Computed values

DFT-r2SCAN predicts that the (011) surface plane of Co2SiP [P2_1/c, monoclinic] (non-spin-polarized) has an E_surf of 2.2 J m⁻².

DFT-r2SCAN predicts that the (0001) surface plane of MgTiV4O9 (magnesium titanium vanadium oxide) [P-3, trigonal] has an E_surf of 1.6 J m⁻².

DFT-r2SCAN predicts that the (101) surface plane of ScMgHf14C8N8 [Pm, monoclinic] has an E_surf of 1.7 J m⁻².

DFT-r2SCAN gives the (010) surface plane of Li3CuHgZnSnSiS8 [P1, triclinic] an E_surf of 0.3 J m⁻².

DFT-PBEsol gives the (130) surface of Ni3GeN [Cmcm] (no spin) an E_surf of 0.6 J m⁻².

r2SCAN+rVV10 predicts that the (121) surface plane of LiYGeSe4 [Pnma, orthorhombic] has an E_surf of 0.5 J m⁻².

DFT-r2SCAN gives the (110) surface plane of Zn3CoSe4 (zinc cobalt selenide) [I-42m, tetragonal] an E_surf of 0.5 J m⁻².

DFT-r2SCAN gives the (110) surface plane of zinc orthovanadate [P2_1/c, monoclinic] an E_surf of 0.5 J m⁻².